Calculated properties

| formula | symmetry | theory | enthalpy of formation [eV atom⁻¹] |
|---|---|---|---|
| orthorhombic NaMgPO₄·H₂O | Pmn2₁ | r2SCAN | -2.19 |
| cubic LiScAl₂ | Fm3̄m | PBE | -0.26 |
| Fe4O5F | P1 | r²SCAN+U | -1.77 |
| trigonal SiAs (silicon arsenide) | P3̄m1 | r2SCAN | -0.10 |